DFT results

FeCp2 adsorbed on bare Cu(111) (molecular adsorption, coverage 1.14 nm⁻²) was studied in r²SCAN+rVV10, where its length of the shortest adsorbate-to-surface C-Cu bond equals 2.70 Å.